1. wurtzite AlN doped with 33.3% Sc on the cation sites, (0001)-oriented film at +3% biaxial strain, single Al32Sc16N48 special quasirandom structure: LDA (remark: the same calculation in r2SCAN+rVV10 missed its lab check; functionals disagree widely) squared thickness-mode coupling factor k_t² 53.5 %
2. hydrolysis of the Si-H bond of Si(GeH3)(OH)2-H (SiGe cluster model) in water, model with 3 extra explicit waters, reacting associatively in pure water: r2SCAN-D4/SMD//B3LYP-D4 (remark: this method missed its lab check; the change with temperature is unreliable) log10 of the reaction rate per bond in 1/s from the Eyring equation for pure water at 80 °C 0.4, log10 of the reaction rate per bond in 1/s from the Eyring equation for pure water at 160 °C 1.0
3. Al(N(CH3)2)2Cl surface species on the Al-terminated (110) facet of γ-phase TiAl: rev-vdW-DF2 (remark: this method missed its lab check) energy of adsorption (negative = exothermic) -2.84 eV, formation energy referenced to solid Al and gas-phase CH4, NH3, HCl and H2 -0.66 eV
4. Pt2CuIn (space group P4/mmm), averaged over orientations, single crystal with fully diffuse surfaces: r2SCAN + a Boltzmann size-effect model (remark: not checked against measurements; its bulk resistivity comes from a calculation that missed its lab check) square-wire resistivity at 295 K and 5 nm linewidth 39.4 micro-ohm cm, square-wire resistivity at 295 K and 10 nm linewidth 23.6 micro-ohm cm, square-wire resistivity at 295 K and 20 nm linewidth 15.5 micro-ohm cm, square-wire resistivity at 295 K and 50 nm linewidth 10.6 micro-ohm cm
5. MoBr4 surface species on an MoSi2(112) slab (tetragonal, Si-terminated): detailed balance with unit sticking on rev-vdW-DF2 (remark: this method missed its lab check on binding energies) common logarithm of the desorption rate coefficient k_des in s⁻¹ at 200 °C -13.0, common logarithm of the desorption rate coefficient k_des in s⁻¹ at 300 °C -7.7, common logarithm of the desorption rate coefficient k_des in s⁻¹ at 400 °C -4.0
6. Al(CH3)2Cl* + TaI5* → Al(CH3)2ClI* + TaI4* step on the (110) surface of Al3Ta with Al termination: rev-vdW-DF2 (remark: close to its periodic image, so may depend on the cell's size; further bonds break past the saddle) breaking Ta-I bond distance at the TS 3.44 angstrom, length of the forming Al-I bond in the transition state 3.05 angstrom, magnitude of the TS imaginary frequency with the slab atoms held fixed 76 cm^-1, net adsorbate charge at the transition state from Bader analysis -3.27 e, zero-point energy contribution to the forward activation barrier 0.00 eV
7. the reaction Al(CH3)3Cl* → Al(CH3)3* + Cl* on Rh(211): rev-vdW-DF2 (remark: this method missed its lab check; a pose with a barely broken bond is lower; the saddle is mainly another motion than the bond's breaking; further bonds break past the saddle) activation barrier relative to the adsorbed reactant 0.19 eV
8. gas-phase reaction Hf(NMe2)3(acac) → Hf(NMe2)2(acac) + NMe2, acac: acetylacetonato: PBE0-D3(BJ) (remark: not checked against measurements) bond dissociation enthalpy at 298 K 287.8 kJ mol⁻¹, reaction entropy change at 298 K, 1 bar 201 J/(mol K)
9. gas-phase reaction AsEt3 + H2O → AsEt2(OH) + C2H6: ωB97M(2)//PBE0-D3(BJ) (remark: not checked against measurements) enthalpy of reaction at 298 K -24.9 kJ mol⁻¹
10. 4H-silicon carbide (space group P6_3mc, no. 186), point defect Zn_Si, 4H polytype, charge +1, spin 3/2, on the hexagonal site of Si, about C3v symmetry, nucleus: Si with 4 C at 1.87 to 1.89 Å, 1.87 Å from the atom with the most spin, mean of 6 alike: r2SCAN on HSE06 geometries (remark: the isotropic part lacks core polarization) Fermi-contact hyperfine coupling a for silicon-29 7.39 MHz, axial spin-dipolar term b of the ²⁹Si A-tensor (A∥ = a_iso + 2b) -0.54 MHz
11. silicon, S_Si-H_i, total magnetization (μB): 0 for q = +1, 1 for q = 0: r2SCAN (remark: depends on the cell's size; such barriers missed their lab check, and real ones can be far lower) Marcus-theory energy barrier to electron capture, initial charge +1 0.00 eV
12. alpha-quartz SiO2 (space group P3221), interstitial O, charge -1, spin 1/2, about C1 symmetry, nucleus: Si with 5 O at 1.64 to 1.80 Å, 1.7 Å from the atom with the most spin: HSE06 (remark: the isotropic part lacks core polarization) Fermi-contact hyperfine coupling a for silicon-29 51.9 MHz, axial spin-dipolar term b of the ²⁹Si A-tensor (A∥ = a_iso + 2b) -1.77 MHz
13. an isolated pair of neutral Na and Ag atoms, lowest electronic state found, spin-unrestricted: scalar-relativistic r2SCAN ⟨S²⟩ at 0.2 Å 2.02, ⟨S²⟩ at 0.25 Å 2.02, ⟨S²⟩ at 0.3 Å 2.01, ⟨S²⟩ at 0.35 Å 2.01, ⟨S²⟩ at 0.4 Å 2.20, ⟨S²⟩ at 0.45 Å 2.01
14. Al:HfO2, monoclinic P21/c, with Al on 6.25% of cation sites, compensating V_O on 1.56% and uncompensated V_O on 1.56% of O sites, 0 GPa, Hf30Al2O62 quasirandom supercell, single configuration: HSE06 (remark: not checked against measurements) mean static dielectric constant at fixed strain 16.7, mean high-frequency relative permittivity 4.30, lowest principal static κ at fixed strain 14.4, ε2^S (static, ε1^S ≤ ε2^S ≤ ε3^S, principal values) 17.1, highest principal static relative permittivity at constant strain 18.8
15. 5-layer stack of WSe2 in AbA BcB CbC BcB CaC stacking, stacking notation starts at the bottom, capitals mark anions: rev-vdW-DF2 (remark: not checked against measurements) site-averaged electrostatic potential difference φ_2 − φ_1 (layers indexed bottom to top) -41.9 mV, site-averaged electrostatic potential difference φ_3 − φ_2 (layers indexed bottom to top) -1.0 mV, site-averaged electrostatic potential difference φ_4 − φ_3 (layers indexed bottom to top) -0.7 mV, site-averaged electrostatic potential difference φ_5 − φ_4 (layers indexed bottom to top) -61.1 mV
16. Y on the Al site at the 180° domain boundary on the (21-30) plane in wurtzite AlN, charge state 0, one defect per 83 Å² of an IDB* kinked every 2½ cells, wall step displacing the kinks, +4% biaxial strain perpendicular to the polarization: r2SCAN+rVV10 (remark: not checked against measurements) defect–domain-wall binding energy (positive = attractive) 0.187 eV, abs(E_domain 1 − E_domain 2) of the defect 0.000 eV
17. amorphous In-Ga-Zn-O (In:Ga:Zn = 3:1:1), O atom (neighbours In at 2.08 Å (which has 5 O), In at 2.20 Å (5 O), In at 2.26 Å (6 O), Zn at 2.43 Å (5 O); 2.67 Å from the defect) at interstitial H (charge -1; as H on metal; nearest metals In at 1.8 Å, Zn at 1.9 Å, Ga at 2.7 Å, In at 2.9 Å and In at 3.3 Å): LAK on r2SCAN geometries (remark: such values missed their lab check; a learned potential made the glass; usually not the lowest form at this charge) ¹⁷O quadrupolar coupling constant C_Q -3.57 MHz, EFG asymmetry parameter η 0.74
18. elementary step MoO2(CH3)Br* + H* → MoO2Br* + CH4* on Mo(321): rev-vdW-DF2 (remark: this method puts whole depositions too far uphill) ΔEr (each adsorbed species calculated separately) 0.18 eV
19. single Ru atom adsorbed on a pseudomorphic Ta bilayer on W(110): transition-state theory on PBEsol with r2SCAN+rVV10's prefactor (remark: not checked against measurements; the added element's arrangement is assumed) adatom hop rate per path along the easy diffusion direction at 25 °C 29 s⁻¹, adatom hop rate per path along the easy diffusion direction at 100 °C 4200 s⁻¹, adatom hop rate per path along the easy diffusion direction at 250 °C 1.2e+06 s⁻¹, adatom hop rate per path along the easy diffusion direction at 400 °C 2.9e+07 s⁻¹
20. bare TiN(100), N atom (in C2H6N; bonded to 2 C, and to Ti of the surface) of the adsorbed product of the step HfCp(NMe2)3 → Hf(C5H5)(NMe2)2* + NMe2*, coverage 0.86 per nm²: PBEsol ΔSCF on r2SCAN+rVV10 geometries (remark: its lab check passed, but had no case like this; the program warned about the relaxation's electronic state; the product may have lower forms; the hole is probably overscreened in this small cell) N 1s binding energy (referenced to the Fermi level, calibrated to one measured line) 398.06 eV, EB(N 1s) − EB(substrate N 1s) 0.62 eV
21. AlH3Br* → AlH2Br* + H* on Al/Sc-terminated Al3Sc(111): RPBE//rev-vdW-DF2 (remark: the saddle has no imaginary mode on a rigid slab; the saddle is mainly another motion than the bond's breaking; the top lies below the separated reactants or products) activation barrier relative to the adsorbed reactant -0.09 eV
22. wurtzite AlN (0001) slab model (space group P63mc, 6 cation layers, no substrate), 2×2 slab, F⁻ on the positive side and H⁺ on the negative side, each at a coverage of 2 per 33 Å²: one-shot HSE06 on r2SCAN+rVV10 orbitals and geometries (remark: not checked against measurements; sensitive to the arrangement of H; the k-mesh can miss a band edge) electron affinity from the bulk CBM at the positive polar surface 2.82 eV, χ (bulk CBM, P⁻ surface) 2.31 eV
23. Ni2P (space group P-62m), r2SCAN structure: PBEsol + Boltzmann transport with a constant mean free path (remark: not checked against measurements) transverse Lorentz-force magnetoresistance Δρ/ρ (mean over three axes, B × MFP = 100 T nm) 1.9 %, transverse Lorentz-force magnetoresistance Δρ/ρ (mean over three axes, B × MFP = 1000 T nm) 51 %, ordinary (orbital) longitudinal magnetoresistance averaged over three axes at a field–mean-free-path product of 100 T nm 0.95 %, ordinary (orbital) longitudinal magnetoresistance averaged over three axes at a field–mean-free-path product of 1000 T nm 20 %
24. amorphous HfO2 with a surface OH density of 6.7 nm⁻², C atom (bonded to 3 H and C) of intact adsorbed BuNH2, surface coverage 0.84 nm⁻²: r2SCAN ΔSCF on r2SCAN+rVV10 geometries (remark: not checked against measurements; one small patch, and a learned potential made the glass) core-level C 1s binding-energy shift (relative to C bonded to 3 H and C in gaseous BuNH2) -0.71 eV, initial-state part of the C 1s shift (relative to C bonded to 3 H and C in gaseous BuNH2) 0.30 eV, final-state (screening) part of the C 1s shift (relative to C bonded to 3 H and C in gaseous BuNH2) -1.01 eV